{"compound": "Ca2ScSbO6", "space_group": "P21/c", "system": "(010) surface, 11.3 Å film", "method": "HISS+SOC", "calculated minimum vertical band gap [eV]": 4.793}
{"compound": "ilmenite NiTiO₃", "system": "Bi atom occupying a Ti lattice site (BiTi), on 1 of 8 sublattice sites", "method": "MS1", "remark": "not the ground state; doubtful: it includes the strain energy of another functional's geometry", "energy of substitution [eV]": 8.01}
{"compound": "Sr₂Pt₃AuSi₄", "space_group": "P4̄m2, No. 115", "system": "Li atom occupying an Au lattice site (LiAu), on 1 of 4 sublattice sites", "method": "PET-OMAD-S (machine-learned potential)", "energy of substitution [eV]": 0.01}
{"compound": "Ta₂Mo", "space_group": "I4/mmm, No. 139", "system": "(110) facet, film thickness 9.1 Å", "method": "r²SCAN", "mean NN distance [Å]": 2.692, "film thickness (nucleus to nucleus) [Å]": 6.742, "shortest interatomic distance [Å]": 2.661}
{"compound": "SrPdAgGe2", "space_group": "I-4m2", "system": "Sb substituting for Ge, 1 in 10", "method": "r²SCAN", "cell parameter a [Å]": 4.488, "lattice constant c [Å]": 10.42, "average bond length at the dopant site (5 nearest neighbors) [Å]": 2.775, "ΔV/V (per-atom volumes) [%]": 2.088}
{"compound": "FeCo₄Pt", "system": "(101̄0) slab, slab thickness of about 10 Å", "method": "PBEsol+DMFT", "largest persistent d-electron local moment in the paramagnet [Bohr magnetons]": 2.415, "largest instantaneous d-shell moment m_inst [Bohr magnetons]": 2.702}
{"compound": "CsAu₂F₇", "space_group": "C2/c, No. 15", "system": "(001) facet, film thickness 6.3 Å", "method": "GGA-PBEsol", "electron affinity [eV]": 5.62}
{"compound": "ScFe₄P₂", "space_group": "P4₂/mnm, No. 136", "system": "(100) facet, film thickness 10.2 Å", "method": "GGA-PBEsol", "DOS near EF (about ±0.2 eV) [states/eV per atom]": 0.937, "spin polarization P close to the Fermi level [%]": -7.77, "maximum local spin moment [Bohr magnetons]": 2.279}
{"compound": "A15 Mo₃Al", "space_group": "Pm3̄n, No. 223", "system": "Pd atom occupying an Al lattice site (PdAl), on 1 of 8 sublattice sites", "method": "HSE", "energy of substitution [eV]": 1.63}
{"compound": "Sr₄CaO₅", "space_group": "I4/m, No. 87", "system": "(110) facet, film thickness 22.6 Å", "method": "HISS", "ionization energy [eV]": 4.67}
{"compound": "MgCd₃Po₄", "space_group": "I4̄2m, No. 121", "system": "Ag atom occupying a Mg lattice site (AgMg), on 1 of 4 sublattice sites", "method": "HSE", "remark": "doubtful", "net spin magnetic moment per cell [Bohr magnetons]": 1}
{"compound": "Zr₄NbN₄", "space_group": "I4/m, No. 87", "method": "TM", "DOS near EF (about ±0.4 eV) [states/eV per atom]": 0.353}
{"compound": "Na₂AgPO₄", "space_group": "I4̄2m, No. 121", "method": "DD-r2SCANH", "calculated largest energy gap near the Fermi level [eV]": 5.189, "calculated energy gap between occupied and unoccupied states [eV]": 5.189}
{"compound": "MgMnAu₂", "space_group": "P4/mmm, No. 123", "method": "r²SCAN", "remark": "without LO-TO splitting", "maximum zone-center phonon frequency (no LO-TO splitting) [cm-1]": 251}
{"compound": "Hf₂VTe₆", "space_group": "P1̄, No. 2", "system": "In atom occupying a vanadium lattice site (In(V)), on 1 of 4 sublattice sites", "method": "PET-OMat-S (machine-learned potential)", "remark": "doubtful: it includes the strain energy of another functional's geometry", "energy of substitution [eV]": 0.70}
{"compound": "Zr₂Co₃Al", "space_group": "P6₃/mmc, No. 194", "system": "(101̄0) facet, film thickness 8.7 Å", "method": "HSE03", "remark": "doubtful: it includes the strain energy of another functional's geometry", "γ_surf [J m⁻²]": 2.39}
{"compound": "Ga₄BNP₄", "space_group": "Cm, No. 8", "method": "MACE-MPA-0 (machine-learned potential)", "bulk modulus B [GPa]": 84}
{"compound": "Ta₁₃Nb₃", "space_group": "Amm2, No. 38", "system": "neutral missing Ta atom (VTa) (site 2 of 7), simulation box of 32 atoms", "method": "r2SCAN+SOC", "remark": "doubtful", "DOS near EF (about ±0.4 eV) [states/eV per atom]": 1.183}
{"compound": "CuO", "space_group": "I4/m, No. 87", "system": "(100) facet, film thickness 10.3 Å", "method": "r²SCAN", "vacuum work function [eV]": 4.74, "expt.": "CuO (tenorite, C2/c): work function 5.3 eV"}
{"compound": "BaCa₂Mg", "space_group": "P4/mmm, No. 123", "system": "(110) facet, film thickness 8.3 Å", "method": "MS-PBEl", "remark": "doubtful: it includes the strain energy of another functional's geometry", "γ_surf [J m⁻²]": 0.38}
{"compound": "Ga₂AlPSb₂", "space_group": "Cm, No. 8", "system": "As atom occupying a Sb lattice site (AsSb), on 1 of 10 sublattice sites", "method": "r²SCAN", "cell parameter a [Å]": 7.189, "unit cell dimension b [Å]": 12.49, "lattice constant c [Å]": 4.153, "average bond length at the dopant site (4 nearest neighbors) [Å]": 2.491, "ΔV/V (per-atom volumes) [%]": -1.565}
{"compound": "CsH₆AsC₂Se₂", "space_group": "C2/c, No. 15", "system": "neutral missing Cs atom (VCs), simulation box of 48 atoms", "method": "GGA-PBEsol", "net spin magnetic moment per cell [Bohr magnetons]": 0.997, "maximum local spin moment [Bohr magnetons]": 0.097}
{"compound": "CuInGa₃", "space_group": "P2₁/m, No. 11", "system": "(100) facet, film thickness 11.9 Å", "method": "SevenNet-0 (machine-learned potential)", "γ_surf [J m⁻²]": 0.41}
{"compound": "Nb₄NiP", "space_group": "P4/mcc, No. 124", "system": "neutral antisite P on the Ni sublattice (PNi), simulation box of 24 atoms", "method": "GGA-PBEsol", "DOS near EF (about ±0.4 eV) [states/eV per atom]": 0.790}